Simulation summary

Compound, System, Functional, Remark, Result
bare Cu(111), "reaction RuO4 → RuO4* (between the inhibitors) at a full inhibitor layer of butylphosphonic acid (bound by BuPO3H2 → PC4H10O3* + ½ H2; 5.4 per nm²), less one molecule per cell,, 1.48 nm² cell", rev-vdW-DF2//r2SCAN+rVV10, "not checked against measurements; the inhibitors move aside, over an unknown barrier; the reference layer relaxed to a lower form", "reaction energy before product desorption, relative to the separated reactants -0.89 eV"
"methylated a-SiO₂ slab modeling SiOCH, bearing 2.8 Si-CH₃ groups and 1.4 OH groups per nm²", "reaction O-H* + Hf(NMe2)4 → O-Hf(NMe2)3* + HNMe2 (Hf(NMe2)4 = tetrakis(dimethylamido)hafnium) at a full inhibitor layer of butylphosphonic acid (bound by BuPO3H2 + OH* → PC4H10O3* + H2O; 0.7 per nm²), 1.45 nm² cell", HSE06-D3(BJ)//r2SCAN+rVV10, not checked against measurements; one patch of a glass that a learned potential made; the slab may have a lower form, "reaction energy before product desorption, relative to the separated reactants -1.70 eV; reaction energy to the fully separated products, referenced to the separated reactants -1.05 eV"
decomposition step of surface-bound cyclic C(CH₂CH₃)CH₂CH₂CH₂CH₂CH₂ to cyclic C(CH₂CH₃)CH₂CH₂CH₂CH₂CH plus adsorbed H on Mo(321), -, r2SCAN+rVV10//rev-vdW-DF2, not checked against measurements, "reaction energy E_rxn, non-interacting separate adsorbates -0.80 eV"
cyclo[CH₂CHCHCHCHCHCHCH]* → cyclo[CCHCH₂CHCHCHCHCH]* + H* on Al-terminated θ-CuAl₂(001), -, rev-vdW-DF2, not checked against measurements, "reaction energy E_rxn, non-interacting separate adsorbates 0.45 eV"
breakdown of HCOOH already adsorbed on ruthenium (101̄5) into HCO* and OH*, -, RPBE//rev-vdW-DF2, not checked against measurements, "reaction energy E_rxn, non-interacting separate adsorbates -0.74 eV"
elementary step SiBr₂Cl₂* → SiBr₂Cl* + Cl* over the silicon-terminated (021) facet of C49-phase TiSi₂ (axis convention a < c < b), -, RPBE//rev-vdW-DF2, not checked against measurements, "reaction energy E_rxn, non-interacting separate adsorbates -0.67 eV"
breakdown of Ir(CH₂CHCH₂)(CH₂CCH₂) already adsorbed on iridium (211) into Ir(CH₂CHCH₂)* and CH₂CCH₂*, -, optB88-vdW//rev-vdW-DF2, this method puts whole depositions too far uphill, "reaction energy E_rxn, non-interacting separate adsorbates -0.22 eV"
reaction AlCpI* → AlI* + (Cp)* on Al-terminated γ-TiAl(110), -, optB88-vdW//rev-vdW-DF2, this method puts whole depositions too far uphill, "reaction energy E_rxn, non-interacting separate adsorbates 0.19 eV"
the reaction RhCl(CO)2* + Al* → Rh(CO)2* + AlCl* on Al/Rh-terminated RhAl(110), -, RPBE//rev-vdW-DF2, this method puts whole depositions too far uphill, "reaction energy E_rxn, non-interacting separate adsorbates -1.91 eV"
"COH(a) → OH(a) + C(a), CoSi₂(110), Co/Si termination", -, optB88-vdW//rev-vdW-DF2, not checked against measurements, "reaction energy E_rxn, non-interacting separate adsorbates -0.91 eV"
a-Si₃N₄ with 4.3 NH₂/nm² and 4.3 NH/nm², "reaction N-H* + Ru(EtCp)2 → N-Ru(EtCp)* + EtCpH (Ru(EtCp)2 = bis(ethylcyclopentadienyl)ruthenium), 1.16 nm² cell", optB88-vdW//r2SCAN+rVV10, not checked against measurements; its edge-sharing tetrahedra may be unusually reactive; one patch of a glass that a learned potential made; the slab has a lower form, "reaction energy before product desorption, relative to the separated reactants 0.74 eV; reaction energy to the fully separated products, referenced to the separated reactants 1.47 eV; desorption energy of the gaseous by-product 0.74 eV"
"(2×1) Si(100) with F on every dimer atom, one each", "etch step (*Si)2(*SiF)SiF → the surface without it + SiF2(g) (SiF2 leaving, with its neighbour's F), 1.18 nm² cell", HSE06-D3(BJ)//r2SCAN+rVV10, r2SCAN+rVV10 missed its lab check on desorption; for the first to leave a perfect terrace; other bonds change too, ΔE_rxn including desorption of the products 4.92 eV
bond scission of adsorbed BH₂Cl that gives BHCl* and H* on rhodium (111), -, optB88-vdW//rev-vdW-DF2, not checked against measurements, "reaction energy E_rxn, non-interacting separate adsorbates 0.19 eV"
elementary step Al(CH₃CH(CH₂)CH₃)Cl* → CH₃CH(CH₂)CH₃* + AlCl* on RuAl(100) (Al termination), -, optB88-vdW//rev-vdW-DF2, this method puts whole depositions too far uphill, "reaction energy E_rxn, non-interacting separate adsorbates 0.29 eV"
the reaction HCO* → CO* + H* on Ru/Si-terminated CsCl-type RuSi(110), -, r2SCAN+rVV10//rev-vdW-DF2, not checked against measurements, "reaction energy E_rxn, non-interacting separate adsorbates -1.02 eV"
surface reaction CH₃OH(ads) + F(ads) → CH₃O(ads) + HF(ads) on W(110), -, r2SCAN+rVV10//rev-vdW-DF2, not checked against measurements, "reaction energy E_rxn, non-interacting separate adsorbates 0.14 eV"